Computed values

KNaTl2Br4 (P2/m), Cd substituting for Tl (site 1 of 2), 1 in 8
functional: TASK
remark: doubtful
calculated largest spacing between adjacent energy levels near the Fermi level: 2.314 eV

Cd6Se5Te (Pmm2)
functional: HSE
calculated largest spacing between adjacent energy levels near the Fermi level: 1.211 eV
calculated gap between the highest occupied and lowest unoccupied levels: 1.211 eV